Simulation summary

## CoMg₂Zn₃ (#166), V(Mg)⁰ defect, 24-atom cell, from the pure elements
r2SCAN meta-GGA results
defect formation energy: 1.83 eV

## Ga₆PtSr (#123), V(Ga)⁰ defect (9-fold site), 32-atom cell, from the pure elements
HSE06 hybrid DFT results
remark: doubtful: it includes the strain energy of another functional's geometry
defect formation energy: 1.46 eV

## Cs₂LaLuS₄ (#164), Oᵢ⁰ defect, 32-atom cell, from the pure elements
MACE-MPA-0 (machine-learned potential) results
defect formation energy: -1.06 eV

## Ti3TaWC5 (R3m), neutral Ta vacancy, 40-atom cell, from the pure elements
MS-B86bl results
remark: doubtful: it includes the strain energy of another functional's geometry
defect formation energy: 6.24 eV

## C₃OSc₈ (#166), Cᵢ⁰ defect, 48-atom cell, from the pure elements
DFT (PBEsol) results
defect formation energy: -1.44 eV

## GaPd₄SnZn₂ (#123), V(Zn)⁰ defect (14-fold site), 32-atom cell, from the pure elements
HSE06 hybrid DFT results
remark: doubtful: it includes the strain energy of another functional's geometry
defect formation energy: 0.92 eV

## CdO₈Sc₄Zn (#216), Oᵢ⁰ defect, 28-atom cell, from the pure elements
r2SCAN meta-GGA results
defect formation energy: 1.41 eV

## HfSi₈Ti₂V (#1), neutral vanadium antisite on the Si site (next to 2 Hf, 2 Si and 4 Ti), 36-atom cell, from the pure elements
r²SCAN+SOC results
remark: doubtful: it includes the strain energy of another functional's geometry
defect formation energy: 0.88 eV